Computed values

When the tetragonal (P42/nmc) phase of HfO₂ with cation-site La on 3.12% of cation sites and anion-site H on 1.56% of anion sites (fully relaxed, single Hf₃₁LaO₆₃H SQS) is calculated with r2SCAN+rVV10 (remark: not checked against measurements), the minimum pseudocubic lattice parameter is 5.069 Å, the intermediate pseudocubic lattice constant is 5.072 Å and the largest pseudocubic lattice parameter is 5.197 Å. We ran r2SCAN on Sc-W co-doped m-ZrO₂ (P21/c), 12.5 cat% Sc and 6.25 cat% W (fully relaxed, single Zr₂₆Sc₄W₂O₆₄ SQS) (remark: not checked against measurements) and found that its minimum pseudocubic lattice parameter is 5.129 Å, its intermediate pseudocubic lattice constant is 5.203 Å and its largest pseudocubic lattice parameter is 5.307 Å. When Ca/W co-doped orthorhombic Pbcn HfO₂ with 6.25% Ca and 6.25% W on the cation sites (fully relaxed, single Hf₂₈Ca₂W₂O₆₄ SQS) is calculated with PBEsol (remark: not checked against measurements), the minimum pseudocubic lattice parameter is 4.910 Å, the intermediate pseudocubic lattice constant is 5.208 Å and the largest pseudocubic lattice parameter is 5.726 Å. When polar orthorhombic (Pca21) ZrO2 with N on 3.12% of the anion sites and compensating vacancies on 1.56% of the O sites (clamped to the polar phase's (001) plane at -2% biaxial strain, in its own lowest orientation, Zr32O61N2 cell) is calculated with LDA (remark: not checked against measurements), the minimum pseudocubic lattice parameter is 4.920 Å, the intermediate pseudocubic lattice constant is 5.104 Å and the largest pseudocubic lattice parameter is 5.235 Å. We ran r2SCAN on antipolar orthorhombic Pbca ZrO₂ with cation fractions of 6.25% yttrium and 6.25% niobium (Zr₂₈Y₂Nb₂O₆₄ SQS supercell, one configuration, matched to the polar phase's (001) plane at +2% biaxial strain, own lowest-energy orientation) (remark: not checked against measurements) and found that its minimum pseudocubic lattice parameter is 4.971 Å, its intermediate pseudocubic lattice constant is 5.182 Å and its largest pseudocubic lattice parameter is 5.398 Å. We ran LDA on Hf₀.₅Zr₀.₅O₂, tetragonal, S.G. P42/nmc, cation sites 6.25% Ba and 12.5% Nb (fully relaxed, single Hf₁₃Zr₁₃Nb₄Ba₂O₆₄ SQS) (remark: not checked against measurements; the tetragonal cell is distorted, and is tetragonal only on average) and found that its minimum pseudocubic lattice parameter is 5.079 Å, its intermediate pseudocubic lattice constant is 5.079 Å and its largest pseudocubic lattice parameter is 5.232 Å. When baddeleyite-type (P21/c) HfO₂ with Ca substituting 3.12% of the cations, dopant-compensating vacancies on 1.56% of the O sites and additional uncompensated vacancies on 3.12% of the O sites (fully relaxed, single Hf₃₁CaO₆₁ SQS) is calculated with PBEsol (remark: not checked against measurements; a structure wasn't relaxed in its final electronic state), the minimum pseudocubic lattice parameter is 5.099 Å, the intermediate pseudocubic lattice constant is 5.172 Å and the largest pseudocubic lattice parameter is 5.270 Å. We ran r2SCAN+rVV10 on antipolar orthorhombic (Pbca) ZrO2 with N on 1.56% of the anion sites and F on 1.56% of the anion sites (unstrained Zr₃₂O₆₂NF supercell) (remark: not checked against measurements) and found that its minimum pseudocubic lattice parameter is 5.038 Å, its intermediate pseudocubic lattice constant is 5.093 Å and its largest pseudocubic lattice parameter is 5.260 Å. When tetragonal ZrO₂ in P42/nmc with Mg at 3.12% of the cation sites, compensating O vacancies at 1.56% and non-compensating O vacancies at 1.56% of the O sites (fully relaxed, single Zr₃₁MgO₆₂ SQS) is calculated with LDA (remark: not checked against measurements), the minimum pseudocubic lattice parameter is 5.026 Å, the intermediate pseudocubic lattice constant is 5.026 Å and the largest pseudocubic lattice parameter is 5.098 Å. When tin-doped Hf₀.₅Zr₀.₅O₂, antipolar orthorhombic phase (Pbca), dopant concentration 6.25% of cation sites (Hf₁₅Zr₁₅Sn₂O₆₄ SQS supercell, one configuration, matched to the polar phase's (111) plane at -2% biaxial strain, own lowest-energy orientation) is calculated with r2SCAN+rVV10 (remark: not checked against measurements), the minimum pseudocubic lattice parameter is 4.980 Å, the intermediate pseudocubic lattice constant is 5.030 Å and the largest pseudocubic lattice parameter is 5.202 Å. We ran LDA on antipolar orthorhombic Pbca ZrO₂ with a gallium cation fraction of 6.25% and a compensating oxygen-vacancy concentration of 1.56% of O sites (Zr₃₀Ga₂O₆₃ SQS supercell, one configuration, matched to the polar phase's (001) plane at -3% biaxial strain, own lowest-energy orientation) (remark: not checked against measurements) and found that its minimum pseudocubic lattice parameter is 4.857 Å, its intermediate pseudocubic lattice constant is 5.041 Å and its largest pseudocubic lattice parameter is 5.239 Å. We ran PBEsol on antipolar orthorhombic (Pbca) Hf0.25Zr0.75O2 with Ti on 3.12% of the cation sites (stress-free, one quasi-random Zr24Hf7TiO64 cell) (remark: not checked against measurements) and found that its minimum pseudocubic lattice parameter is 5.005 Å, its intermediate pseudocubic lattice constant is 5.058 Å and its largest pseudocubic lattice parameter is 5.233 Å. When HfO₂, tetragonal, S.G. P42/nmc, cation sites 12.5% Y and 6.25% Mo (fully relaxed, single Hf₂₆Y₄Mo₂O₆₄ SQS) is calculated with LDA (remark: not checked against measurements; the tetragonal cell is distorted, and is tetragonal only on average), the minimum pseudocubic lattice parameter is 5.038 Å, the intermediate pseudocubic lattice constant is 5.062 Å and the largest pseudocubic lattice parameter is 5.127 Å. When vacancy-compensated Sc-doped Pca2₁ ZrO₂, Sc on 12.5% of cation sites and vacancies on 3.12% of O sites (Zr₂₈Sc₄O₆₂ SQS supercell, one configuration, matched to the polar phase's (001) plane at +2% biaxial strain, own lowest-energy orientation) is calculated with LDA (remark: not checked against measurements), the minimum pseudocubic lattice parameter is 4.961 Å, the intermediate pseudocubic lattice constant is 5.125 Å and the largest pseudocubic lattice parameter is 5.251 Å. When vacancy-compensated Al-doped Pca2₁ HfO₂, Al on 12.5% of cation sites and vacancies on 3.12% of O sites (Hf₂₈Al₄O₆₂ SQS supercell, one configuration, matched to the polar phase's (001) plane at 0% biaxial strain, own lowest-energy orientation) is calculated with LDA (remark: not checked against measurements), the minimum pseudocubic lattice parameter is 4.937 Å, the intermediate pseudocubic lattice constant is 4.979 Å and the largest pseudocubic lattice parameter is 5.182 Å. When polar orthorhombic (Pca21) ZrO2 with Zn on 3.12% of the cation sites and compensating vacancies on 1.56% of the O sites (clamped to the polar phase's (111) plane at -2% biaxial strain, in its own lowest orientation, one quasi-random Zr31ZnO63 cell) is calculated with r2SCAN (remark: not checked against measurements), the minimum pseudocubic lattice parameter is 5.039 Å, the intermediate pseudocubic lattice constant is 5.077 Å and the largest pseudocubic lattice parameter is 5.238 Å. When Hf₀.₅Zr₀.₅O₂, tetragonal, S.G. P42/nmc, cation sites 6.25% La and 3.12% W (fully relaxed, single Zr₁₅Hf₁₄La₂WO₆₄ SQS) is calculated with LDA (remark: not checked against measurements), the minimum pseudocubic lattice parameter is 5.061 Å, the intermediate pseudocubic lattice constant is 5.063 Å and the largest pseudocubic lattice parameter is 5.140 Å. When Y-V co-doped m-Hf₀.₅Zr₀.₅O₂ (P21/c), 9.38 cat% Y and 9.38 cat% V (fully relaxed, single Hf₁₃Zr₁₃Y₃V₃O₆₄ SQS) is calculated with LDA (remark: not checked against measurements), the minimum pseudocubic lattice parameter is 5.062 Å, the intermediate pseudocubic lattice constant is 5.132 Å and the largest pseudocubic lattice parameter is 5.272 Å. We ran r2SCAN on m-phase (P21/c) HfO₂ containing 12.5 at.% La on a cation basis and compensating V_O on 3.12% of the O sites, with La successively filling adjacent cation planes parallel to (001) of the polar phase (unstrained Hf₂₈La₄O₆₂ supercell) (remark: not checked against measurements) and found that its minimum pseudocubic lattice parameter is 5.168 Å, its intermediate pseudocubic lattice constant is 5.237 Å and its largest pseudocubic lattice parameter is 5.358 Å. We ran LDA on antipolar orthorhombic (Pbca) HfO2 with Y on 12.5% of the cation sites and compensating vacancies on 3.12% of the O sites, with the dopants filling adjacent cation planes in turn, normal to the polar phase's b axis (stress-free, Hf28Y4O62 cell) and found that its minimum pseudocubic lattice parameter is 5.016 Å, its intermediate pseudocubic lattice constant is 5.057 Å and its largest pseudocubic lattice parameter is 5.175 Å. When Y-W co-doped m-ZrO₂ (P21/c), 6.25 cat% Y and 3.12 cat% W (fully relaxed, single Zr₂₉Y₂WO₆₄ SQS) is calculated with r2SCAN+rVV10 (remark: not checked against measurements), the minimum pseudocubic lattice parameter is 5.137 Å, the intermediate pseudocubic lattice constant is 5.242 Å and the largest pseudocubic lattice parameter is 5.294 Å. When non-polar orthorhombic HfO₂ (space group Pbcn) doped with 6.25 cat.% Gd and charge-balanced by oxygen vacancies on 1.56% of oxygen sites (Hf₃₀Gd₂O₆₃ SQS supercell, one configuration, matched to the polar phase's (111) plane at +2% biaxial strain, own lowest-energy orientation) is calculated with r2SCAN+rVV10 (remark: not checked against measurements), the minimum pseudocubic lattice parameter is 5.041 Å, the intermediate pseudocubic lattice constant is 5.195 Å and the largest pseudocubic lattice parameter is 5.490 Å. We ran PBEsol on vacancy-compensated Mg-doped Pca2₁ ZrO₂, Mg on 6.25% of cation sites and vacancies on 3.12% of O sites (Zr₃₀Mg₂O₆₂ SQS supercell, one configuration, matched to the polar phase's (001) plane at -2% biaxial strain, own lowest-energy orientation) (remark: not checked against measurements) and found that its minimum pseudocubic lattice parameter is 4.955 Å, its intermediate pseudocubic lattice constant is 5.123 Å and its largest pseudocubic lattice parameter is 5.263 Å. We ran PBEsol on HfO₂:Lu (6.25 cat%) in the monoclinic P21/c phase with compensating V_O on 1.56% of sites (Hf₃₀Lu₂O₆₃ SQS supercell, one configuration, matched to the polar phase's (001) plane at +2% biaxial strain, own lowest-energy orientation) (remark: not checked against measurements) and found that its minimum pseudocubic lattice parameter is 5.129 Å, its intermediate pseudocubic lattice constant is 5.131 Å and its largest pseudocubic lattice parameter is 5.340 Å. When Hf₀.₅Zr₀.₅O₂, tetragonal, S.G. P42/nmc, cation sites 6.25% Sr and 6.25% W (fully relaxed, single Hf₁₄Zr₁₄Sr₂W₂O₆₄ SQS) is calculated with r2SCAN+rVV10 (remark: not checked against measurements; the tetragonal cell is distorted, and is tetragonal only on average), the minimum pseudocubic lattice parameter is 5.099 Å, the intermediate pseudocubic lattice constant is 5.102 Å and the largest pseudocubic lattice parameter is 5.257 Å. When Y-W co-doped m-Hf₀.₅Zr₀.₅O₂ (P21/c), 6.25 cat% Y and 3.12 cat% W (fully relaxed, single Zr₁₅Hf₁₄Y₂WO₆₄ SQS) is calculated with HSE06 (remark: not checked against measurements), the minimum pseudocubic lattice parameter is 5.153 Å, the intermediate pseudocubic lattice constant is 5.193 Å and the largest pseudocubic lattice parameter is 5.329 Å. We ran r2SCAN on antipolar orthorhombic ZrO₂ (Pbca) with 6.25 cat.% La, 6.25 cat.% Sc and charge-compensating oxygen vacancies (3.12% of O sites) (fully relaxed, single Zr₂₈La₂Sc₂O₆₂ SQS) (remark: not checked against measurements) and found that its minimum pseudocubic lattice parameter is 5.064 Å, its intermediate pseudocubic lattice constant is 5.149 Å and its largest pseudocubic lattice parameter is 5.287 Å. We ran PBEsol on tetragonal (P42/nmc) ZrO2 with Ga on 9.38% of the cation sites and V on 9.38% of the cation sites (stress-free, one quasi-random Zr26Ga3V3O64 cell) (remark: not checked against measurements; the tetragonal cell is distorted, and is tetragonal only on average) and found that its minimum pseudocubic lattice parameter is 5.033 Å, its intermediate pseudocubic lattice constant is 5.048 Å and its largest pseudocubic lattice parameter is 5.257 Å. When Hf₀.₅Zr₀.₅O₂, tetragonal, S.G. P42/nmc, cation sites 6.25% Mg and 12.5% Ta (fully relaxed, single Hf₁₃Zr₁₃Ta₄Mg₂O₆₄ SQS) is calculated with LDA (remark: not checked against measurements; the tetragonal cell is distorted, and is tetragonal only on average), the minimum pseudocubic lattice parameter is 4.999 Å, the intermediate pseudocubic lattice constant is 5.015 Å and the largest pseudocubic lattice parameter is 5.112 Å. When Hf₀.₇₅Zr₀.₂₅O₂ in the tetragonal P42/nmc structure with Ba replacing 6.25% of the cations, charge-balanced by vacancies on 3.12% of the O sites (fully relaxed, single Hf₂₃Zr₇Ba₂O₆₂ SQS) is calculated with LDA (remark: not checked against measurements; the tetragonal cell is distorted, and is tetragonal only on average), the minimum pseudocubic lattice parameter is 5.061 Å, the intermediate pseudocubic lattice constant is 5.078 Å and the largest pseudocubic lattice parameter is 5.137 Å. When C-doped antipolar Pbca ZrO₂ (3.12% of anion sites) with charge-compensating vacancies on 3.12% of the O sites (unstrained Zr₃₂C₂O₆₀ supercell) is calculated with PBEsol (remark: not checked against measurements), the minimum pseudocubic lattice parameter is 5.054 Å, the intermediate pseudocubic lattice constant is 5.097 Å and the largest pseudocubic lattice parameter is 5.223 Å. We ran LDA on baddeleyite-type (P21/c) HfO₂ with Sr substituting 3.12% of the cations, dopant-compensating vacancies on 1.56% of the O sites and additional uncompensated vacancies on 3.12% of the O sites (fully relaxed, single Hf₃₁SrO₆₁ SQS) (remark: not checked against measurements) and found that its minimum pseudocubic lattice parameter is 5.046 Å, its intermediate pseudocubic lattice constant is 5.151 Å and its largest pseudocubic lattice parameter is 5.203 Å.